Computed values

| Compound | Symmetry | Theory | ΔE_f [eV/atom] |
|---|---|---|---|
| NaMo2O2(PO4)(P2O7) | P-1, no. 2 | r2SCAN+U | -2.31 |